Within r2SCAN, AlZr$_6$As$_2$ (P$\bar{6}$2m, no. 189) is found to have an a of 7.368 Å, a unit-cell parameter c of 3.902 Å, a theoretical density of 6.556 g/cc, an average nearest-neighbor distance of 2.809 Å and a shortest interatomic distance d$_{min}$ of 2.701 Å.
Within rev-vdW-DF2, Pd2CuAl (I4/mmm) is found to have a density of states within about 0.2 eV of the Fermi energy of 0.241 states/eV per atom and a ⟨v$_F$⟩ of 9.885 10⁵ m/s.